Relaxed structures from a DFT study of these cases:
- C on Si's site with added H near the interface of Si3N4 on Si(001)
- C on Si's site near the interface of Si3N4 on Si(001)

They can include metastable forms and reference structures, such as a clean host or a free molecule. Learned potentials proposed many of the starting structures, and made any amorphous part.

A periodic cell (CH19N72Si162, charge -1), relaxed in r2SCAN:
254
Lattice="11.5491 0 0 0 11.5491 0 0.5542 0.4135 28.1478" pbc="T T T"
N 6.866 3.533 0.03
Si 6.57 8.945 0.037
N 11.408 5.027 0.084
N 6.565 10.634 0.12
H 0.118 5.989 0.27
N 4.041 3.942 0.46
N 4.162 0.216 0.57
Si 9.72 0.455 0.797
Si 9.928 4.559 0.973
Si 9.726 8.467 0.965
Si 2.483 3.465 1.14
Si 5.644 3.804 1.214
Si 2.552 11.521 1.236
Si 2.818 7.73 1.338
Si 5.653 11.412 1.41
Si 5.217 7.836 1.548
Si 9.967 2.37 2.218
Si 2.126 5.671 2.357
Si 9.772 6.388 2.377
Si 5.887 5.812 2.519
Si 9.635 10.201 2.486
Si 5.991 1.92 2.577
Si 2.164 9.642 2.588
Si 2.267 1.811 2.703
Si 5.722 9.679 2.936
Si 8.034 2.167 3.729
Si 0.18 6.06 3.718
Si 0.199 2.152 3.793
Si 7.878 6.056 3.785
Si 0.095 9.882 3.785
Si 3.967 5.778 3.901
Si 7.831 9.848 3.966
Si 4.143 1.936 4.057
Si 3.845 9.738 4.229
Si 0.176 4.11 5.126
Si 7.927 4.081 5.13
Si 0.159 0.231 5.205
Si 7.89 0.277 5.234
Si 0.153 7.926 5.174
Si 4.043 3.93 5.311
Si 3.947 7.706 5.339
Si 7.858 7.888 5.269
Si 4.001 0.13 5.5
Si 9.821 4.061 6.54
Si 9.802 0.194 6.616
Si 2.058 4.034 6.577
Si 6.015 4.034 6.575
Si 5.931 7.843 6.623
Si 2.014 7.851 6.637
Si 9.802 7.86 6.614
Si 2.008 0.211 6.697
Si 6.008 0.196 6.694
Si 9.801 2.157 7.948
Si 2.033 2.158 8.003
Si 5.968 2.152 7.999
Si 2.045 5.931 7.982
Si 5.962 5.93 7.981
Si 9.802 5.927 7.995
Si 2.058 9.781 7.99
Si 5.966 9.77 7.99
Si 9.794 9.802 7.989
Si 3.999 2.159 9.318
Si 7.893 2.156 9.348
Si 4.001 5.957 9.304
Si 4.011 9.791 9.317
Si 11.684 2.159 9.374
Si 7.859 5.924 9.369
Si 11.719 5.908 9.389
Si 7.864 9.776 9.378
Si 11.715 9.782 9.38
Si 4.013 0.192 10.621
Si 7.848 0.22 10.671
Si 11.736 0.211 10.683
Si 3.988 4.074 10.707
Si 7.86 7.836 10.743
Si 11.706 7.836 10.74
Si 4.007 7.86 10.698
Si 7.83 4.032 10.795
Si 11.737 4.029 10.818
Si 2.138 0.261 12.03
Si 5.895 0.295 12.015
Si 9.791 11.693 11.986
Si 5.84 4.038 12.146
Si 9.784 4.065 12.124
Si 5.914 7.847 12.094
Si 9.782 7.791 12.11
Si 2.093 7.853 12.093
Si 2.155 4.033 12.189
Si 9.802 2.06 13.306
Si 2.069 9.863 13.322
Si 5.954 9.884 13.276
Si 9.785 9.766 13.353
Si 5.854 5.946 13.548
Si 2.384 2.087 13.563
Si 5.613 2.132 13.551
Si 9.782 5.931 13.604
Si 2.105 5.976 13.563
Si 7.775 2.026 14.542
Si 11.798 2.035 14.614
Si 4.029 10.083 14.573
C 3.984 2.051 14.736
Si 7.848 9.753 14.67
Si 11.7 9.786 14.705
Si 7.785 5.848 14.92
Si 11.75 5.927 14.981
Si 3.975 5.963 15.026
H 5.577 3.891 15.153
Si 3.971 0.51 15.949
Si 4.083 8.237 15.924
Si 7.853 11.725 15.931
Si 4.304 3.587 16.047
Si 11.63 11.726 16.017
Si 7.902 3.745 16.081
Si 11.756 3.805 16.11
Si 7.756 7.879 16.133
Si 11.832 7.983 16.235
H 9.603 9.795 17.132
Si 9.687 0.698 17.285
Si 9.831 3.171 17.255
Si 9.73 8.306 17.293
Si 5.981 11.745 17.32
Si 1.99 0.266 17.363
Si 5.862 8.538 17.412
Si 2.362 8.686 17.375
Si 6.222 3.164 17.619
Si 1.907 3.277 17.685
N 5.939 10.161 18.097
N 2.148 10.265 18.222
N 6.309 1.514 18.461
N 1.591 1.609 18.477
N 2.782 7.433 18.525
N 5.656 7.403 18.716
H 6.401 6.714 18.779
N 9.829 3.995 18.861
N 6.667 4.314 18.928
N 1.37 4.507 18.921
H 11.591 7.177 18.894
H 6.615 10.147 18.868
N 4.043 5.093 19.415
Si 4.192 6.826 19.378
N 11.152 9.892 19.416
Si 9.939 11.156 19.393
Si 1.37 7.327 19.518
Si 8.248 4.057 19.649
Si 9.842 8.712 19.597
Si 11.365 4.237 19.73
Si 1.272 10.154 19.757
Si 0.777 1.351 20.035
N 8.766 10.069 20.112
Si 6.442 1.67 20.205
Si 5.39 4.289 20.16
Si 2.492 4.886 20.232
N 10.667 0.845 20.269
H 10.047 1.627 20.45
N 1.655 8.734 20.523
N 7.846 2.611 20.605
N 0.513 2.911 20.645
N 5.128 2.693 20.687
N 1.768 6.33 20.798
N 1.608 11.526 20.798
H 4.016 10.229 20.87
N 9.319 7.756 20.975
H 6.137 8.646 21.044
N 8.411 5.044 21.069
N 4.178 7.168 21.166
N 10.975 5.062 21.252
N 6.015 0.554 21.505
Si 2.599 7.723 21.505
N 5.799 5.088 21.649
H 6.535 5.78 21.583
Si 8.367 9.21 21.581
Si 9.618 6.141 21.661
N 6.639 9.212 21.728
N 3.105 4.37 21.794
N 4.006 10.389 21.879
Si 11.265 3.485 22.024
Si 8.313 3.587 21.977
Si 4.904 1.791 22.141
Si 4.302 5.695 22.187
Si 2.667 11.47 22.211
Si 5.718 10.566 22.282
N 3.189 1.569 22.355
N 9.799 2.781 22.375
H 11.607 8.758 22.463
Si 2.519 3.103 22.814
H 11.036 11.572 22.791
N 11.323 7.974 23.039
N 2.427 8.078 23.096
N 0.835 3.038 23.204
N 8.978 9.535 23.221
N 9.306 6.41 23.404
N 8.001 3.805 23.695
N 5.454 2.027 23.808
Si 9.831 8.08 23.814
N 2.114 10.838 23.798
N 10.906 11.519 23.802
N 8.236 0.94 23.852
Si 9.117 2.413 23.89
N 4.234 5.94 23.899
Si 1.121 7.428 23.914
N 6.067 10.816 23.997
N 1.372 5.786 24.076
H 4.45 7.919 24.228
Si 9.242 11.075 24.167
Si 2.683 9.246 24.299
Si 6.6 0.876 24.434
N 3.094 3.523 24.36
H 0.606 5.271 24.499
Si 8.404 5.322 24.462
Si 2.839 5.197 24.727
N 4.314 8.816 24.685
Si 11.996 2.741 24.825
Si 0.815 11.536 24.763
N 7.055 6.295 24.877
Si 5.506 5.634 25.004
N 10.288 2.507 25.062
Si 4.477 2.79 25.055
N 1.42 8.429 25.313
Si 5.569 9.765 25.278
N 1.303 1.484 25.526
N 10.11 8.391 25.544
N 5.248 4.133 25.782
N 8.824 10.832 25.849
N 11.955 4.082 25.892
N 9.121 4.88 26.003
N 11.905 10.71 26.138
N 6.588 1.001 26.182
Si 10.315 3.719 26.239
Si 11.678 9.031 26.249
N 3.936 1.728 26.308
N 6.994 8.835 26.277
Si 8.833 9.219 26.346
Si 6.779 7.07 26.433
N 2.823 5.333 26.472
N 4.76 10.573 26.516
N 5.202 6.515 26.558
Si 2.316 1.715 26.932
Si 5.046 0.628 26.994
H 4.044 10.033 26.983
Si 8.013 11.932 27.024
Si 1.425 4.575 27.147
Si 4.45 5.06 27.059
H 10.267 3.254 27.623
Si 8.592 5.081 27.672
N 7.798 6.58 27.682
Si 12.007 11.072 27.816
N 9.044 1.323 27.895
N 2.065 3.182 27.93
N 11.612 9.244 28.02
N 2.046 11.883 27.99
H 7.756 2.977 28.123
H 8.392 7.31 28.065
H 2.989 8.325 28.055
N 8.853 8.997 28.058

A periodic cell (CH19N72Si162, charge -1), relaxed in r2SCAN:
254
Lattice="11.5491 0 0 0 11.5491 0 0.5542 0.4135 28.1478" pbc="T T T"
N 6.863 3.532 0.03
Si 6.564 8.945 0.038
N 11.403 5.027 0.088
N 6.557 10.634 0.12
H 0.115 5.988 0.275
N 4.038 3.94 0.462
N 4.158 0.216 0.572
Si 9.716 0.453 0.799
Si 9.923 4.56 0.976
Si 9.721 8.466 0.968
Si 2.48 3.464 1.144
Si 5.642 3.803 1.216
Si 2.549 11.519 1.24
Si 2.819 7.728 1.343
Si 5.649 11.412 1.412
Si 5.217 7.835 1.553
Si 9.967 2.369 2.22
Si 2.127 5.668 2.361
Si 9.772 6.388 2.382
Si 5.889 5.81 2.523
Si 9.636 10.199 2.49
Si 5.992 1.919 2.579
Si 2.166 9.641 2.593
Si 2.268 1.809 2.706
Si 5.725 9.679 2.939
Si 8.037 2.165 3.733
Si 0.182 6.059 3.721
Si 0.201 2.152 3.795
Si 7.88 6.054 3.791
Si 0.098 9.88 3.79
Si 3.97 5.777 3.905
Si 7.834 9.847 3.971
Si 4.146 1.934 4.061
Si 3.848 9.736 4.234
Si 0.182 4.109 5.129
Si 7.934 4.079 5.135
Si 0.166 0.231 5.208
Si 7.898 0.275 5.239
Si 0.16 7.924 5.178
Si 4.049 3.928 5.316
Si 3.953 7.705 5.344
Si 7.865 7.887 5.274
Si 4.008 0.128 5.504
Si 9.831 4.06 6.545
Si 9.813 0.193 6.621
Si 2.065 4.032 6.581
Si 6.022 4.032 6.579
Si 2.021 7.849 6.642
Si 5.938 7.841 6.627
Si 9.811 7.86 6.62
Si 2.016 0.21 6.702
Si 6.016 0.194 6.698
Si 2.044 2.157 8.009
Si 5.979 2.151 8.003
Si 9.816 2.156 7.953
Si 2.055 5.928 7.986
Si 5.972 5.928 7.985
Si 9.814 5.926 8.001
Si 2.069 9.78 7.995
Si 5.977 9.768 7.993
Si 9.813 9.802 7.996
Si 4.012 2.159 9.322
Si 4.012 5.956 9.309
Si 4.023 9.79 9.321
Si 7.907 2.156 9.35
Si 11.697 2.156 9.383
Si 7.87 5.92 9.372
Si 11.733 5.909 9.396
Si 7.88 9.774 9.375
Si 11.733 9.781 9.396
Si 4.017 0.191 10.626
Si 7.866 0.216 10.667
Si 11.754 0.212 10.699
Si 4.003 4.073 10.712
Si 7.884 7.836 10.739
Si 4.017 7.859 10.702
Si 7.847 4.029 10.802
Si 11.756 4.028 10.823
Si 11.733 7.832 10.755
Si 5.91 0.28 12.004
Si 9.801 11.689 11.992
Si 2.155 0.277 12.052
Si 9.803 4.062 12.128
Si 2.118 7.846 12.12
Si 9.803 7.788 12.114
Si 5.936 7.85 12.079
Si 2.176 4.039 12.197
Si 5.858 4.03 12.153
Si 9.803 2.057 13.312
Si 2.088 9.868 13.329
Si 5.971 9.878 13.278
Si 9.8 9.763 13.359
Si 5.634 2.1 13.543
Si 5.906 5.96 13.531
Si 2.411 2.117 13.585
Si 9.816 5.929 13.608
Si 2.166 5.96 13.596
Si 7.779 2.03 14.552
Si 11.804 2.027 14.611
Si 4.049 10.08 14.579
C 4.051 2.053 14.748
Si 7.862 9.749 14.675
Si 11.717 9.788 14.71
Si 7.817 5.851 14.917
Si 11.784 5.923 14.988
Si 4.07 5.957 15.042
H 2.455 3.888 15.206
Si 4.129 8.238 15.934
Si 7.854 11.723 15.932
Si 4.017 0.506 15.953
Si 11.632 11.728 16.023
Si 3.737 3.583 16.083
Si 7.846 3.756 16.09
Si 11.711 3.793 16.105
Si 7.768 7.875 16.142
Si 11.847 7.984 16.234
H 9.614 9.795 17.131
Si 9.682 0.7 17.284
Si 9.782 3.174 17.258
Si 9.745 8.305 17.292
Si 5.993 11.741 17.335
Si 2 0.268 17.361
Si 5.885 8.54 17.438
Si 2.378 8.682 17.369
Si 6.086 3.193 17.581
Si 1.789 3.265 17.722
N 5.969 10.159 18.123
N 2.157 10.268 18.219
N 6.289 1.521 18.455
N 1.586 1.611 18.489
N 2.777 7.433 18.527
N 5.656 7.393 18.73
H 6.383 6.683 18.775
N 9.796 3.999 18.863
N 6.629 4.319 18.913
N 1.336 4.509 18.937
H 11.586 7.188 18.889
H 6.656 10.151 18.886
N 4.013 5.092 19.417
Si 4.183 6.823 19.382
N 11.151 9.896 19.412
Si 9.933 11.155 19.388
Si 1.363 7.336 19.517
Si 8.206 4.062 19.639
Si 9.842 8.711 19.596
Si 11.326 4.237 19.743
Si 1.272 10.157 19.752
Si 0.763 1.349 20.05
N 8.764 10.067 20.108
Si 6.42 1.673 20.192
Si 5.365 4.285 20.152
Si 2.468 4.892 20.243
N 10.656 0.843 20.269
H 10.034 1.624 20.448
N 1.653 8.741 20.522
N 7.819 2.619 20.602
N 0.49 2.911 20.65
N 5.102 2.69 20.682
N 1.747 6.337 20.801
N 1.6 11.527 20.8
H 4.005 10.23 20.871
N 9.313 7.758 20.974
H 6.136 8.657 21.029
N 8.387 5.049 21.064
N 4.164 7.164 21.169
N 10.953 5.062 21.261
N 6.002 0.557 21.503
Si 2.587 7.725 21.508
N 5.778 5.079 21.645
H 6.516 5.77 21.576
Si 8.361 9.212 21.578
Si 9.595 6.142 21.66
N 6.633 9.217 21.723
N 3.082 4.372 21.8
N 3.996 10.388 21.881
Si 11.246 3.483 22.032
Si 8.294 3.59 21.971
Si 4.891 1.791 22.139
Si 4.288 5.692 22.19
Si 2.658 11.469 22.216
Si 5.71 10.569 22.28
N 3.176 1.569 22.36
N 9.779 2.778 22.371
H 11.597 8.756 22.462
Si 2.505 3.102 22.82
H 11.029 11.567 22.795
N 11.313 7.974 23.042
N 2.416 8.079 23.099
N 0.82 3.036 23.208
N 8.969 9.537 23.22
N 9.29 6.414 23.403
N 7.988 3.809 23.693
N 5.443 2.027 23.808
Si 9.82 8.081 23.814
N 2.104 10.837 23.801
N 10.897 11.519 23.806
N 8.225 0.94 23.853
Si 9.101 2.416 23.889
N 4.222 5.938 23.901
Si 1.111 7.428 23.917
N 6.058 10.816 23.996
N 1.36 5.785 24.082
H 4.442 7.92 24.227
Si 9.232 11.076 24.168
Si 2.674 9.245 24.302
Si 6.59 0.876 24.434
N 3.082 3.521 24.364
H 0.594 5.272 24.507
Si 8.391 5.325 24.462
Si 2.828 5.196 24.731
N 4.306 8.816 24.687
Si 11.984 2.739 24.83
Si 0.806 11.535 24.766
N 7.042 6.298 24.878
Si 5.495 5.634 25.006
N 10.275 2.51 25.06
Si 4.467 2.789 25.057
N 1.412 8.428 25.317
Si 5.56 9.766 25.278
N 1.293 1.483 25.531
N 10.102 8.391 25.545
N 5.239 4.133 25.783
N 8.815 10.831 25.849
N 11.945 4.079 25.898
N 9.112 4.885 26.001
N 11.897 10.708 26.142
N 6.58 1 26.183
Si 10.303 3.721 26.238
N 3.928 1.727 26.311
N 6.986 8.835 26.28
Si 11.67 9.03 26.252
Si 8.826 9.219 26.348
Si 6.769 7.07 26.435
N 2.814 5.331 26.476
N 4.751 10.573 26.516
N 5.192 6.514 26.561
Si 2.308 1.714 26.936
Si 5.039 0.628 26.996
H 4.035 10.033 26.983
Si 8.005 11.932 27.025
Si 4.442 5.058 27.062
Si 1.417 4.572 27.152
H 10.247 3.254 27.621
Si 8.586 5.082 27.672
N 7.789 6.58 27.684
Si 12.002 11.07 27.82
N 9.037 1.319 27.9
N 2.059 3.18 27.936
N 11.606 9.242 28.023
N 2.041 11.88 27.994
H 7.754 2.977 28.125
H 8.382 7.31 28.069
H 2.989 8.325 28.061
N 8.847 8.997 28.06

A periodic cell (CH19N72Si162, net moment 1 μB), relaxed in r2SCAN:
254
Lattice="11.5491 0 0 0 11.5491 0 0.5542 0.4135 28.1478" pbc="T T T"
N 6.862 3.522 0.028
Si 6.565 8.942 0.041
N 11.401 5.02 0.097
N 6.556 10.63 0.121
H 0.104 5.984 0.281
N 4.039 3.927 0.467
N 4.156 0.211 0.574
Si 9.714 0.448 0.804
Si 9.92 4.545 0.978
Si 9.721 8.461 0.968
Si 2.48 3.451 1.148
Si 5.642 3.786 1.215
Si 2.547 11.508 1.238
Si 2.815 7.709 1.331
Si 5.645 11.4 1.414
Si 5.213 7.818 1.544
Si 9.965 2.354 2.223
Si 2.124 5.647 2.35
Si 9.767 6.374 2.376
Si 5.885 5.792 2.513
Si 9.632 10.188 2.491
Si 5.991 1.901 2.58
Si 2.16 9.62 2.58
Si 2.265 1.791 2.707
Si 5.718 9.659 2.933
Si 8.034 2.136 3.732
Si 0.178 6.027 3.705
Si 0.197 2.121 3.795
Si 7.874 6.024 3.776
Si 0.094 9.851 3.781
Si 3.965 5.746 3.893
Si 7.828 9.817 3.963
Si 4.143 1.904 4.059
Si 3.84 9.706 4.225
Si 0.176 4.08 5.118
Si 7.926 4.051 5.124
Si 0.158 0.194 5.204
Si 7.892 0.241 5.235
Si 0.155 7.887 5.157
Si 4.043 3.899 5.306
Si 3.945 7.669 5.328
Si 7.855 7.85 5.254
Si 4.001 0.093 5.498
Si 9.823 4.022 6.529
Si 9.804 0.144 6.617
Si 2.058 3.997 6.569
Si 6.016 3.997 6.567
Si 2.011 7.805 6.621
Si 5.931 7.797 6.607
Si 9.803 7.802 6.586
Si 2.007 0.168 6.695
Si 6.009 0.151 6.691
Si 9.805 2.119 7.935
Si 2.032 2.119 7.993
Si 5.972 2.112 7.987
Si 2.045 5.89 7.973
Si 5.965 5.89 7.973
Si 9.805 5.882 7.987
Si 2.055 9.727 7.976
Si 5.972 9.715 7.975
Si 9.8 9.724 7.963
Si 4.002 2.114 9.299
Si 7.899 2.112 9.333
Si 4.002 5.914 9.29
Si 4.013 9.718 9.291
Si 11.683 2.115 9.364
Si 7.862 5.873 9.36
Si 11.722 5.86 9.382
Si 7.878 9.69 9.351
Si 11.709 9.698 9.363
Si 4.01 11.674 10.569
Si 7.893 11.691 10.605
Si 11.7 11.686 10.627
Si 3.991 4.031 10.687
Si 4.007 7.801 10.702
Si 7.835 3.987 10.79
Si 11.741 3.986 10.813
Si 7.862 7.768 10.753
Si 11.72 7.767 10.758
Si 2.101 11.684 11.929
Si 5.94 11.699 11.894
Si 9.792 11.65 11.98
Si 5.836 3.971 12.132
Si 9.789 4.034 12.12
Si 2.113 7.766 12.126
Si 5.906 7.759 12.107
Si 9.788 7.752 12.118
Si 2.17 3.974 12.175
Si 9.799 2.031 13.297
Si 2.065 9.801 13.312
Si 5.972 9.811 13.259
Si 2.366 1.948 13.41
Si 5.646 1.957 13.38
Si 9.79 9.733 13.358
Si 2.145 5.88 13.626
Si 5.854 5.858 13.591
Si 9.791 5.896 13.61
C 4.016 1.623 14.339
Si 7.751 1.993 14.516
Si 4.04 10.015 14.534
Si 11.82 1.992 14.584
Si 7.853 9.727 14.673
Si 11.706 9.767 14.711
Si 7.795 5.839 14.935
Si 11.758 5.912 14.995
Si 4.011 5.96 15.159
H 3.944 3.102 15.526
Si 3.995 0.454 15.86
Si 7.855 11.714 15.92
Si 4.106 8.239 15.955
Si 11.626 11.72 16.02
Si 7.845 3.727 16.066
Si 11.733 3.775 16.086
Si 7.757 7.874 16.16
Si 11.839 7.978 16.25
Si 3.979 3.991 16.767
H 9.61 9.793 17.12
Si 2.003 0.308 17.333
Si 9.677 0.685 17.278
Si 9.796 3.152 17.268
Si 9.738 8.306 17.307
Si 5.981 11.795 17.291
Si 5.872 8.584 17.439
Si 2.367 8.718 17.382
Si 6.158 3.279 17.657
Si 1.811 3.368 17.75
N 5.932 10.222 18.094
N 2.16 10.315 18.21
N 6.242 1.595 18.427
N 1.644 1.683 18.458
N 2.783 7.473 18.542
N 5.653 7.473 18.761
N 9.814 4.017 18.855
H 6.43 6.834 18.898
H 11.589 7.225 18.91
H 6.582 10.22 18.887
N 6.664 4.381 18.954
N 1.331 4.579 18.952
N 4.03 5.149 19.444
Si 4.189 6.886 19.416
N 11.164 9.91 19.405
Si 9.949 11.168 19.384
Si 1.367 7.378 19.535
Si 9.852 8.728 19.61
Si 8.239 4.089 19.661
Si 11.334 4.274 19.756
Si 1.281 10.197 19.75
Si 0.802 1.396 20.026
N 8.786 10.092 20.125
N 10.692 0.889 20.198
Si 6.415 1.712 20.192
Si 5.386 4.343 20.196
Si 2.472 4.944 20.27
H 10.066 1.668 20.375
N 1.669 8.787 20.528
N 7.837 2.63 20.588
N 0.516 2.946 20.644
N 5.12 2.742 20.699
N 1.751 6.385 20.822
N 1.618 11.571 20.783
H 4.014 10.282 20.861
N 9.313 7.771 20.98
H 6.147 8.697 21.011
N 8.407 5.057 21.083
N 4.169 7.209 21.193
N 10.962 5.08 21.271
N 5.997 0.584 21.485
Si 2.594 7.775 21.525
H 6.53 5.824 21.628
Si 8.369 9.232 21.59
N 5.788 5.137 21.678
Si 9.607 6.161 21.681
N 6.639 9.246 21.715
N 3.093 4.409 21.811
N 3.999 10.415 21.874
Si 11.259 3.492 22.035
Si 8.314 3.589 21.978
Si 4.9 1.818 22.148
Si 4.288 5.737 22.219
Si 2.665 11.497 22.218
Si 5.713 10.593 22.279
N 3.185 1.599 22.353
N 9.796 2.772 22.365
H 11.597 8.784 22.494
Si 2.515 3.128 22.827
H 11.031 11.572 22.797
N 11.314 7.981 23.046
N 2.415 8.103 23.112
N 0.832 3.051 23.208
N 8.972 9.544 23.229
N 9.295 6.423 23.416
N 8.005 3.81 23.692
N 5.45 2.041 23.812
Si 9.824 8.089 23.828
N 2.107 10.857 23.797
N 10.898 11.526 23.807
N 8.23 0.947 23.854
Si 9.117 2.415 23.89
N 4.219 5.963 23.925
Si 1.113 7.444 23.929
N 6.061 10.832 23.992
N 1.364 5.801 24.093
H 4.438 7.928 24.238
Si 9.235 11.083 24.176
Si 2.677 9.267 24.315
Si 6.596 0.889 24.442
N 3.089 3.539 24.37
H 0.598 5.29 24.522
Si 8.395 5.326 24.471
N 4.31 8.832 24.685
Si 11.996 2.751 24.832
Si 2.828 5.212 24.75
Si 0.805 11.547 24.77
N 7.046 6.299 24.883
Si 5.497 5.643 25.021
N 10.289 2.516 25.058
Si 4.47 2.799 25.066
N 1.415 8.446 25.324
Si 5.568 9.775 25.277
N 1.3 1.492 25.53
N 10.105 8.398 25.552
N 5.243 4.14 25.791
N 11.953 4.089 25.899
N 8.814 10.836 25.853
N 9.114 4.879 26.005
N 11.892 10.72 26.144
N 6.583 1.008 26.187
Si 10.312 3.722 26.242
N 3.931 1.733 26.313
N 6.991 8.837 26.278
Si 11.67 9.041 26.259
Si 6.776 7.074 26.443
Si 8.826 9.224 26.353
N 2.817 5.338 26.492
N 4.756 10.581 26.512
N 5.199 6.518 26.575
Si 2.311 1.715 26.939
Si 5.041 0.633 26.999
H 4.048 10.034 26.985
Si 8.005 11.933 27.032
Si 4.446 5.061 27.075
Si 1.419 4.573 27.162
H 10.264 3.244 27.621
Si 8.585 5.074 27.676
N 7.798 6.577 27.687
Si 12.001 11.075 27.824
N 9.037 1.32 27.905
N 2.058 3.177 27.938
H 2.985 8.303 28.048
N 11.607 9.246 28.026
N 2.041 11.879 27.992
H 7.758 2.968 28.121
H 8.394 7.304 28.073
N 8.848 8.997 28.062
